Crystal & System & Method & Remark & Result \\
\hline
one Mg atom replacing one Si atom 4.1 Å under the Si-terminated (10-12) face of NbSi$_{2}$ & - & r2SCAN+rVV10 on rescaled rev-vdW-DF2 geometries & the same calculation in rev-vdW-DF2 missed its lab check on pure metals & formation energy of substitutional Mg on the Si site (referenced to the elemental solids) 1.65 eV \\
one Hf atom replacing one Si atom 3.0 Å under the Si-terminated (111) face of NiSi$_{2}$ & - & BEEF-vdW on rescaled rev-vdW-DF2 geometries & the same calculation in rev-vdW-DF2 missed its lab check on pure metals & formation energy of substitutional Hf on the Si site (referenced to the elemental solids) -0.23 eV; energy of segregation from the corresponding site 4.6 Å deep to this site (negative if favorable) -0.33 eV \\
As_Al in IrAl(110) (top surface layer, Al/Ir-terminated) & - & rev-vdW-DF2 & this method missed its lab check on pure metals & reaction energy of As-for-Al substitution by AsH$_{3}$ gas, with 3/2 H$_{2}$(g) and solid Al as by-products 0.02 eV; energy of segregation from the corresponding site 4.4 Å deep to this site (negative if favorable) -2.59 eV \\
F in place of one Ru atom 2.2 Å below the Ru/Si-terminated CsCl-type RuSi(110) surface & F relaxes off the site & BEEF-vdW on rescaled rev-vdW-DF2 geometries & the same calculation in rev-vdW-DF2 missed its lab check on pure metals; metastable, as the impurity lies over 1 eV lower away from the site & E$_{f}$(F_Ru) vs. HF(g) − 0.5 H$_{2}$(g) and solid Ru 3.74 eV; energy of segregation from the corresponding site 4.2 Å deep to this site (negative if favorable) -0.56 eV \\
one Cu atom replacing one Al atom 2.8 Å under the Al-terminated (100) face of RuAl & - & rev-vdW-DF2 & this method missed its lab check on pure metals & formation energy of substitutional Cu on the Al site (referenced to the elemental solids) 2.08 eV; energy of segregation from the corresponding site 5.8 Å deep to this site (negative if favorable) -0.23 eV \\
P substituting for one Mo atom at a depth of 2.4 Å in Si-terminated Mo$_{3}$Si(110) & - & r2SCAN+rVV10 on rescaled rev-vdW-DF2 geometries & the same calculation in rev-vdW-DF2 missed its lab check on pure metals & reaction energy of P-for-Mo substitution by PH$_{3}$ gas, with 3/2 H$_{2}$(g) and solid Mo as by-products 0.98 eV; energy of segregation from the corresponding site 4.1 Å deep to this site (negative if favorable) -0.02 eV \\
Cu_Al in Al$_{3}$Sc(111) (top surface layer, Al/Sc-terminated) & - & r2SCAN+rVV10 on rescaled rev-vdW-DF2 geometries & the same calculation in rev-vdW-DF2 missed its lab check on pure metals & formation energy of substitutional Cu on the Al site (referenced to the elemental solids) 0.67 eV; energy of segregation from the corresponding site 4.9 Å deep to this site (negative if favorable) 0.30 eV \\
Si-terminated tetragonal WSi$_{2}$(112) surface with one Si atom at 2.5 Å depth replaced by S & - & RPBE on rescaled rev-vdW-DF2 geometries & the same calculation in rev-vdW-DF2 missed its lab check on pure metals & reaction energy for substituting S for Si, consuming H$_{2}$S(g) and releasing H$_{2}$(g) and Si(s) 1.53 eV; energy of segregation from the corresponding site 4.4 Å deep to this site (negative if favorable) -0.07 eV \\